Calculated properties

FSG (SiOF) with 7 at.% F (modeled as Si<sub>36</sub>F<sub>8</sub>O<sub>68</sub>), reaction Si-F + HF → Si-F + HF of one molecule with one Si-F bond, at one 1.59 Å bond picked for a low product, with the attacked Si bonded to 1 F and 3 O, and the leaving F to 1 Si
functional: PBE0-D3(BJ) on r2SCAN+rVV10 geometries
remark: not checked against measurements; the glass is a bond-switching model
energy of the unreacted molecule adjacent to the bond vs. the isolated molecule and guest-free glass: -0.32 eV

Cu solute atom at the [1-10]-axis Σ11 symmetric tilt CSL boundary on the (113) plane of fcc Al, one solute atom per 0.93 nm²
functional: DFT (PBEsol)
remark: only its sign in r2SCAN was checked against measurements
free-surface minus interface segregation energy per solute atom (Rice-Wang, negative = embrittling), with the most stable site on either fracture surface: 0.02 eV

electron-attachment-induced fragmentation of vapor-phase SiH<sub>2</sub>FI into SiH<sub>2</sub>F⁻ and neutral I
functional: PBE0-D3(BJ)//ωB97X-D3(BJ)
remark: not checked against measurements
0 K thermochemical limit for the reaction: 1.88 eV

a Ge dangling bond (backed by two Ge and one O) near the interface of GeO2 on Ge(001), 0.9 Å into the Ge from interface 1, total charge -1, reaction: Ge-H + H in a bond of the channel → bare Ge + H2
functional: HISS
remark: one path at one site in one model; the bonds that change differ from those named; not checked against measurements
energy of the initial state relative to the neutral dangling bond alone, H2 in the gas and an electron at the conduction edge of Ge: 0.23 eV
energy of the transition state relative to the neutral dangling bond alone, H2 in the gas and an electron at the conduction edge of Ge: 1.27 eV
energy of the final state relative to the neutral dangling bond alone, H2 in the gas and an electron at the conduction edge of Ge: -0.06 eV

third intermediate in the aqueous cleavage of the Si-N bond of Si(NH2)(OH)2-NH2 (a cluster model of silicon nitride) by water, 3 further explicit waters, in pure water, associative path; at this point: adduct
functional: ωB97M-V/SMD//B3LYP-D4
WBI of the Si–N bond to the leaving group: 0.39
central Si atomic charge (IAO): 1.81 e
IAO charge q(N) of the leaving atom: -0.77 e

amorphous Al<sub>2</sub>O<sub>3</sub> with 7.2 F atoms/nm², surface F atom (bonded to Al; 0.1 Å below the adsorbate-free surface's top heavy atom) beside intact adsorbed TiCl4, coverage 0.90 per nm²
functional: r2SCAN ΔSCF on r2SCAN+rVV10 geometries
remark: its lab check passed, but had no case like this; one small patch, and a learned potential made the glass; the surface is metastable, as it has a lower form; partly dissociated, with a bond stretched by over 18%; a bond of the surface opens
F 1s core-level binding energy (CLBE, from the surface's pre-adsorption vacuum level, aligned to one measured peak): 691.56 eV

Sb on In's site beside a vacancy of Se in free-standing monolayer InSe
functional: hybrid DFT (HSE06)
remark: such values missed their lab check
E(0/-1) - E<sub>VBM</sub>: 1.67 eV
E<sub>CBM</sub> - E(0/-1): 0.59 eV
(0/-1) charge transition level relative to the vacuum level: -4.76 eV
E(-1/-2) - E<sub>VBM</sub>: 2.28 eV
E<sub>CBM</sub> - E(-1/-2): -0.01 eV
(-1/-2) charge transition level relative to the vacuum level: -4.16 eV

hydroxylated wurtzite ZnO(0001), with 5.6 bridging OH per nm², MoO2Cl2 adsorbed, 1.08 nm² cell
functional: rev-vdW-DF2//r2SCAN+rVV10
remark: not checked against measurements; includes a rearrangement of the surface; the polar slab has an unscreened field
adsorption energy for molecular (undissociated) adsorption, negative if favorable: -3.16 eV

a free-standing (100) film of 8 cation layers cut from polar orthorhombic (Pca21) ZrO2, polar axis c, with 2 × (O replaced by 2 F) on each face per 26 Å² cell
functional: LDA on r2SCAN+rVV10 geometries
remark: not checked against measurements
E<sub>surf</sub> (mean of both faces, relative to the crystal and free HF and H2O at 0 K): -1.16 J/m^2
E<sub>rel</sub> w.r.t. bulk monoclinic P21/c, HF(g) and H<sub>2</sub>O(g) at 0 K: -193.5 meV per cation
parent bulk phase energy with the monoclinic (P21/c) bulk set to zero: 40.1 meV per cation
energy of the exchange reaction between the bare film and HF, evolving H<sub>2</sub>O, per O replaced by 2 F (negative if exothermic): -2.336 eV
magnitude of the vacuum potential step across the slab: 0.00 eV

antiphase boundary on (0 0 1) with displacement vector 1/2[1 -1 0] in L12 Al3Sc
functional: DFT (r2SCAN)
excess volume per unit area: 0.34 Å
minimum Al-Al internuclear distance: 2.88 Å
smallest distance between an aluminum atom and any scandium atom: 2.87 Å
minimum Sc-Sc internuclear distance: 4.07 Å

cubic W (#229), in uniaxial strain normal to (111), lateral lattice held
functional: DFT (r2SCAN)
d(W–W) (most elongated W–W bond, tensile strain ε = 0%): 2.743 Å
d(W–W) (most elongated W–W bond, tensile strain ε = 1.2%): 2.776 Å
d(W–W) (most elongated W–W bond, tensile strain ε = 3%): 2.825 Å
d(W–W) (most elongated W–W bond, tensile strain ε = 6%): 2.907 Å
d(W–W) (most elongated W–W bond, tensile strain ε = 9%): 2.989 Å
d(W–W) (most elongated W–W bond, tensile strain ε = 12%): 3.072 Å

gas-phase dissociation Sn(CH2Ph)Cl3⁻ → Sn(CH2Ph)Cl2 + Cl⁻
functional: ωB97M-V//ωB97X-D3(BJ)
remark: not checked against measurements
ΔE<sub>diss</sub>(0 K): 2.01 eV